DFT results

Within HSE06 (partly with r²SCAN force constants) + T-matrix and Boltzmann transport, the F$_{As}$ defect in zincblende aluminium arsenide (off-centre F configuration, q = +2, n$_{def}$ = 1 × 10^20 cm^-3, phonon–electron scattering omitted) (remark: the same calculation in r2SCAN missed its lab check on dopants that give free carriers; the defect's scattering is probably a little low) is found to have an average inverse relaxation time for phonon-defect scattering at 0.5 THz of 0.086 ns⁻¹, an average inverse relaxation time for phonon-defect scattering at 1 THz of 1.6 ns⁻¹, an average inverse relaxation time for phonon-defect scattering at 1.5 THz of 11 ns⁻¹, an average inverse relaxation time for phonon-defect scattering at 2 THz of 58 ns⁻¹, an average inverse relaxation time for phonon-defect scattering at 3 THz of 100 ns⁻¹ and an average inverse relaxation time for phonon-defect scattering at 4 THz of 120 ns⁻¹.

An O atom (neighbours Ga at 1.80 Å (which has 3 O), Ga at 1.86 Å (4 O), Zn at 2.01 Å (4 O); 2.18 Å from the defect) at an O vacancy (charge +2; the missing O was bonded to 1 In, 1 Ga and 1 Zn; nearest metals Zn at 1.9 Å, In at 2.2 Å, Ga at 2.5 Å, Ga at 3.2 Å and Ga at 3.3 Å) in low-density a-InGaZnO$_{4}$ (ρ = 4.75 g/cm³) was studied in LAK with a full core hole on r²SCAN geometries (remark: such values missed their lab check; a learned potential made the glass), where its change in oxygen K-edge X-ray absorption onset energy from that of the same atom without the defect equals 0.04 eV and its ΔE$_{centroid}$ (O K-edge XAS, relative to the same atom without the defect) equals -0.03 eV.

Within r²SCAN+rVV10, a free-standing (111) film of 5 cation layers cut from polar orthorhombic (Pca21) ZrO2 (polar axis c, with 2 × (F⁻ added on the positive face and O replaced by F on the negative face) per 46 Å² cell) (remark: not checked against measurements) is found to have a polar displacement at the film centre normalised to bulk, projected on the bulk polarisation direction of 200 %, an absolute in-plane polar displacement of the cations with respect to the anions at mid-film of 0.475 Å and a mid-slab polar offset of cations from anions in the direction of the positive surface of 0.330 Å.

gaseous NbF4(C2H4) (name: (ethylene)tetrafluoroniobium) was studied in ωB97M-V//ωB97X-D3(BJ) (remark: not checked against measurements), where its IE_ad equals 7.73 eV.

Within harmonic transition-state theory on r²SCAN+rVV10//rev-vdW-DF2, cyclo[CH$_{2}$CH$_{2}$CH$_{2}$CHCH]* → cyclo[CH$_{2}$CH$_{2}$CHCHCH]* + H* on Si-terminated IrSi(011) (b < a < c) (remark: the same calculation in rev-vdW-DF2 missed its lab check on barriers) is found to have a log10 of the forward rate constant in s⁻¹ at 200 °C of 7.0, a log10 of the forward rate constant in s⁻¹ at 300 °C of 8.1, a log10 of the forward rate constant in s⁻¹ at 400 °C of 8.9, a log10 of the reverse rate coefficient in s⁻¹ per surface site at 300 °C, for unit coverages of the reacting species of 3.0 and a log10 of the reactive sticking coefficient at 300 °C of 0.0.

Within r²SCAN+rVV10, the reaction Si-O + CH3OH → Si-OCH3 + H-O of one molecule with one Si-O bond in amorphous carbon-doped silicon oxide (SiCOH) with a methyl/Si molar ratio of two thirds (represented by Si$_{27}$C$_{18}$O$_{45}$H$_{54}$) (pre-reaction complex at a representative 1.62 Å Si–O bond, attacked Si coordinated by 4 O, leaving O by 2 Si at 145° to that bond) (remark: the glass is a bond-switching model) is found to have a Bader charge on the attacked Si atom of 3.27 e, a Bader charge on the leaving O atom of -1.64 e, a partial charge (Bader) on the molecule's O of -1.18 e and a Bader effective charge of the H atom that undergoes transfer of 0.61 e.

Cleavage through a sheet of Te on Si sites in the (111) plane of cubic elemental silicon (Si) (Fd-3m, No. 227) (Te coverage 1.95 atoms nm⁻² or 1 per 4 primitive 1×1 cells, no net cell charge, cleavage through a 2.36 Å interlayer gap) was studied in r²SCAN, where its rigid-body separation energy E$_{sep}$ at a crack opening of 0.25 Å equals 0.209 J/m^2, its rigid-body separation energy E$_{sep}$ at a crack opening of 0.45 Å equals 0.528 J/m^2, its rigid-body separation energy E$_{sep}$ at a crack opening of 0.65 Å equals 0.863 J/m^2, its rigid-body separation energy E$_{sep}$ at a crack opening of 0.9 Å equals 1.245 J/m^2, its rigid-body separation energy E$_{sep}$ at a crack opening of 1.4 Å equals 1.826 J/m^2 and its rigid-body separation energy E$_{sep}$ at a crack opening of 2.2 Å equals 2.249 J/m^2.

Within HSE06, Se-site B in free-standing 2H-WSe$_{2}$ single layer is found to have a stable charge state at midgap Fermi level of -1 e, a stable charge state, max. of 0.00 e and a q$_{min}$ (stable charge states) of -1 e.

Within r²SCAN+rVV10 on rev-vdW-DF2 geometries, an ordered monolayer of the alkyne C14H26 (R-C≡CH → RCC* + ½ H2, R = dodecyl) on bare W(110) (4.04 molecules per nm², 2 per cell) (remark: not checked against measurements) is found to have an energy change per molecule on reaction of the gas with the uncoated surface (negative if energy is released) of -4.99 eV and a surface work function prior to functionalisation of 5.02 eV.

Within optB88-vdW//r²SCAN+rVV10, HfCl4 adsorbed on a full inhibitor layer of 3-hexyne (bound by hexyne → C6H9* + ½ H2; 3.0 per nm²), less one molecule per cell, on bare Pt(111) slab (1.67 nm² of surface per supercell) (remark: not checked against measurements) is found to have an E$_{ads}$ of the molecule (negative = bound) of -1.21 eV.

An N atom (bonded to H, C and N) of intact adsorbed 1,2,4-triazole on dried amorphous SiO$_{2}$ substrate with exposed, strained silicon sites and 1.4 × 10¹⁴ free OH groups per cm² (adsorbed at a surface density of 0.69 × 10¹⁴ per cm²) was studied in HSE06 ΔSCF on r²SCAN+rVV10 geometries (remark: its lab check passed, but had no case like this; one small patch, and a learned potential made the glass; the surface is metastable, as it has a lower form; less sure, as electrons probably drifted into a level that the hole pulls down), where its N 1s BE (vs. E$_{vac}$ of the adsorbate-free surface, one-point calibration to experiment) equals 409.21 eV.

Within PBEsol + transition-state theory with r²SCAN vibrations, the V$_{La}$ defect in tetragonal lanthanum disilicide (LaSi$_{2}$) (I4$_{1}$/amd, No. 141) (remark: the same calculation in r2SCAN missed its lab check on diffusion in compounds; a lower path may exist) is found to have a log10(D$_{defect}$,c / cm² s⁻¹) at 300 °C of -29.1.

Within DD-r²SCAN, the Pd$_{Si}$ defect in beta-trisilicon tetranitride (minimum-energy configuration at every charge state) (remark: not checked against measurements) is found to have a V$_{rel}$ (q = -2, E$_{F}$ = VBM) of 13.6 Å³ and a relaxation volume (charge state -2, electron reservoir at the CBM) of 9.1 Å³.

Within harmonic transition-state theory on r²SCAN+rVV10//rev-vdW-DF2, cleavage of hydrogen from surface-bound CH$_{3}$NH$_{2}$, with CH$_{2}$NH$_{2}$ and H both staying adsorbed, on Al$_{3}$Ti(110) terminated by aluminum (remark: the same calculation in rev-vdW-DF2 missed its lab check on barriers) is found to have a log10 of the forward rate constant in s⁻¹ at 200 °C of -4.4, a log10 of the forward rate constant in s⁻¹ at 300 °C of -1.4, a log10 of the forward rate constant in s⁻¹ at 400 °C of 0.6 and a log10 of the reactive sticking coefficient at 300 °C of -8.5.

The La$_{C}$ defect in 3C-carborundum (F-43m, No. 216) (μ$_{i}$ = μ$_{i}$(pure element) for every species) was studied in HSE06 (remark: an unsure finite-size correction; a hybrid suits this metal reservoir poorly; not checked against measurements), where its E$_{f}$(q = +5, E$_{F}$ = E$_{VBM}$) equals 6.87 eV.

Within harmonic transition-state theory on RPBE//rev-vdW-DF2, H$_{2}$* + I* → HI* + H* on the aluminum-terminated (110) surface of Al$_{3}$Ta is found to have a common logarithm of the rate constant of the forward reaction in s⁻¹ per site, at 200 °C and unit coverages of -6.5, a common logarithm of the rate constant of the forward reaction in s⁻¹ per site, at 300 °C and unit coverages of -3.6, a common logarithm of the rate constant of the forward reaction in s⁻¹ per site, at 400 °C and unit coverages of -1.6 and a log10 of the reverse rate coefficient in s⁻¹ per surface site at 300 °C, for unit coverages of the reacting species of 12.6.

The reaction O-H* + AlMe3 → O-AlMe2* + CH4 (first ligand exchange) on hydroxylated α-Al$_{2}$O$_{3}$ substrate, (0001) face, bridging OH site density 15.3 nm⁻² (slab model with a 1.37 nm² lateral cell) was studied in transition-state theory on RPBE//r²SCAN+rVV10 (remark: r2SCAN+rVV10 missed its lab check on barriers), where its log10 of the rate in s⁻¹ per unoccupied site for gas-phase reactant at 1 Torr crossing the barrier at 300 °C equals -7.5, its log10 of the rate in s⁻¹ per unoccupied site for gas-phase reactant at 1 Torr crossing the barrier at 400 °C equals -6.7, its common logarithm of the rate constant in s⁻¹ for the adsorbed reactant to cross the barrier at 100 °C equals -0.1, its common logarithm of the rate constant in s⁻¹ for the adsorbed reactant to cross the barrier at 200 °C equals 2.6, its common logarithm of the rate constant in s⁻¹ for the adsorbed reactant to cross the barrier at 300 °C equals 4.3 and its common logarithm of the rate constant in s⁻¹ for the adsorbed reactant to cross the barrier at 400 °C equals 5.6.

Within transition-state theory on r²SCAN+rVV10, the reaction B-N + NH3 → B-NH2 + H-N of one molecule with one B-N bond in non-crystalline sp² BN (a single typical 1.47 Å bond between the attacked B (bound to 3 N) and the leaving N (bound to 3 B, angles to the bond 110° and 122°)) (remark: not checked against measurements; the glass is a bond-switching model; other bonds change too; includes the molecule's move from another atom, where it may react more easily; the attacked bond doesn't fully break; no tunnelling or back reaction) is found to have a common logarithm of the preexponential factor A in s⁻¹ (T = 25 °C, zero-point contribution included) of 15.7, a decadic logarithm of the rate coefficient in s⁻¹ for a molecule in the site neighbouring the bond at 400 °C of -2.7, a common logarithm of the preexponential factor A in s⁻¹ (T = 400 °C, zero-point contribution included) of 14.2, a decadic logarithm of the rate coefficient in s⁻¹ for a molecule in the site neighbouring the bond at 900 °C of 4.1 and a common logarithm of the preexponential factor A in s⁻¹ (T = 900 °C, zero-point contribution included) of 13.7.

dissociative electron attachment to gas-phase InF(OH) yielding In(OH)⁻ + F was studied in r²SCAN-D4//ωB97X-D3(BJ) (remark: not checked against measurements), where its thermodynamic threshold (T = 0 K) equals 2.85 eV.

An O atom (neighbours Zn at 2.00 Å (which has 4 O), In at 2.13 Å (5 O), In at 2.14 Å (6 O); H at 2.27 Å; 2.27 Å from the defect) at interstitial H (charge 0; as H on metal; nearest metals Zn at 1.9 Å, In at 2.1 Å, In at 2.4 Å, Zn at 2.8 Å and In at 3.3 Å) in amorphous In-Ga-Zn-O (In:Ga:Zn = 3:1:2) was studied in LAK on r²SCAN geometries (remark: a learned potential made the glass; the structure isn't a minimum in HSE06; this form is never the stable one in HSE06), where its ¹⁷O a$_{iso}$ equals -44.0 MHz, its principal value of A(¹⁷O) with the smallest magnitude equals -16.0 MHz, its intermediate-magnitude ¹⁷O A-tensor principal component equals -16.0 MHz and its largest-magnitude ¹⁷O A-tensor principal component equals -101 MHz.

Within ωB97M-V//ωB97X-D3(BJ), the gas-phase dissociation AlMe2(iBu)⁺ → AlMe(iBu)⁺ + CH3 (remark: not checked against measurements) is found to have a dissociation energy D_0 of 1.06 eV.

Within DD-PBE0 on HSE06 geometries, V$_{Al}$-O$_{N}$ in 2H-aluminium nitride (charge 0, spin 1, about Cs symmetry, nucleus: Al with 4 N at 1.88 to 1.89 Å, 1.88 Å from the atom with the most spin, mean of 2 alike) (remark: the isotropic part lacks core polarization) is found to have an isotropic hyperfine parameter a for ²⁷Al of -11.8 MHz and a ²⁷Al anisotropic hyperfine constant b (A∥ = a + 2b) of 0.81 MHz.

Within TASK on r²SCAN geometries, the antiphase boundary on (112) in cubic boron monoarsenide (BAs) (F-43m, No. 216) (arithmetic mean for a pair of non-identical boundaries, recurring at 30 Å intervals) (remark: not checked against measurements) is found to have a calculated energy gap E$_{g}$ of the pristine crystal (no fault) of 1.590 eV.

GaCl$_{3}$(ads) on clean Ir(111) (associative (non-dissociative) adsorption at 0.98 nm⁻²) was studied in rev-vdW-DF2 (remark: the same calculation in r2SCAN+rVV10 missed its lab check; counts from the monomer, though the vapour can be largely dimers; at best metastable, as a reacted form is lower in r2SCAN+rVV10), where its adsorption energy E$_{ads}$ (negative = exothermic) equals -2.20 eV.

Within RPBE on r²SCAN geometries, vacancy-mediated migration of palladium in cubic ruthenium monoaluminide (RuAl) (Pm-3m, No. 221) (substitutional on the Ru site, paired with V_Ru) (remark: not checked against measurements; activation energies built on it missed their lab check) is found to have an activation energy for migration in three dimensions of 2.19 eV and a highest saddle-point energy for solute jumps, relative to the most stable solute–vacancy pair of 1.79 eV.

A Zn atom (bonded to 4 O; 3.11 Å from the defect) at interstitial H (charge +1; as a hydroxyl; nearest metals Zn at 2.5 Å, Zn at 2.5 Å, Zn at 2.5 Å, In at 2.6 Å and Zn at 3.1 Å) in amorphous In-Ga-Zn oxide (In:Ga:Zn = 1:3:6) was studied in LAK on r²SCAN geometries (remark: such values missed their lab check; a learned potential made the glass), where its ⁶⁷Zn C_Q equals 23.1 MHz.

HfCl4 adsorbed on GaN(0001), with OH on three in four of the top Ga atoms and H2O on the rest (coverage 0.95 per nm², intact) was studied in RPA@PBEsol//r²SCAN+rVV10 (remark: not checked against measurements; the slab has an unscreened polarization field; the surface is metastable, as it has a lower form; a bond of the surface opens), where its adsorption energy E$_{ads}$ (negative = exothermic) equals -1.95 eV.

Within HSE06 ΔSCF on r²SCAN geometries, a Ga atom (with a share of the trapped electrons; neighbours O at 1.85, 1.93 and 1.94 Å; nearest metal In at 2.71 Å; 1.51 Å from the defect) at an O vacancy (charge 0; the missing O was bonded to 1 In and 2 Ga; nearest metals Ga at 1.5 Å, In at 1.9 Å, Ga at 2.4 Å, Ga at 2.7 Å and Ga at 3.5 Å) in amorphous indium-gallium oxide (3:1 In:Ga) (remark: not checked against measurements; a learned potential made the glass) is found to have a Ga 2p XPS binding energy shift vs. the mean over Ga atoms in the defect-free film of -0.67 eV.

Within r²SCAN+rVV10, an m-HfO$_{2}$ (010) slab in vacuum (P21/c, 2 cation layers) (zero adsorbate coverage) (remark: not checked against measurements; it may have no barrier to the lower form; only metastable) is found to have a ⟨q$_{Bader}$⟩ of cations in cation layer 1 (surface layer = 1, average of both faces) of 2.54 e.

Within r²SCAN, Si on O's site in Cu2O (Pn-3m) is found to have a nearest-neighbor Si-Cu distance (charge state -1) of 2.19 Å, a distance of the Si atom from the lattice site, charge -1 of 0.44 Å, a nearest-neighbor Si-Cu distance (charge state -2) of 2.19 Å and a distance of the Si atom from the lattice site, charge -2 of 0.27 Å.

Within r²SCAN+rVV10, a surface Al atom (bonded to 6 Ni and Al, and to N of the adsorbate; 0.3 Å above the adsorbate-free surface's top heavy atom; one of 2 alike) beside intact adsorbed Sn(NMe2)4 on pristine NiAl (110) facet (adsorbed at a surface density of 1.08 × 10¹⁴ per cm²) (remark: partly dissociated, with a bond stretched by over 18%) is found to have a minimum bond distance r$_{min}$(Al–Ni) of 2.49 Å, an Al-Ni bond length (max) of 2.72 Å, an Al–Al bond length of 2.84 Å and a bond length between surface Al and adsorbate N of 1.98 Å.

an ordinary near-interfacial Si–Si bond in a SiO$_{2}$-on-Si$_{0.5}$Ge$_{0.5}$(001) stack (Si$_{0.5}$Ge$_{0.5}$ strained to a$_{∥}$ = a_Si) (1.6 Å into the Si0.5Ge0.5 from interface 1, at a site bonded to 1 Ge + 1 O + 2 Si) was studied in HSE06 (remark: one site in one model; one charge is only metastable; this method missed its lab check; includes rebonding), where its vertical trap level above E$_{V}$ of Si$_{0.5}$Ge$_{0.5}$, charge state +1 → 0 equals 0.18 eV, its Franck-Condon shift in the final state of the +1 → 0 charge transition equals 1.57 eV and its ΔQ (+1/0) equals 11.0 amu^½ Å.